Computed values

Within RPBE on r2SCAN geometries, substitutional Re on the Ta site in amorphous TaC (mean over sites) (remark: not checked against measurements; a learned potential made the glass; sites were chosen for an easy hop of the host's atom) is found to have a binding energy to a neighbouring Ta vacancy (positive if they attract) of -0.20 eV.

Within RPBE on r2SCAN geometries, substitutional Bi on the Ta site in amorphous TaB2 (mean over sites) (remark: not checked against measurements; a learned potential made the glass; some hops differ from the host atom's; sites were chosen for an easy hop of the host's atom) is found to have a binding energy to a neighbouring Ta vacancy (positive if they attract) of 0.75 eV.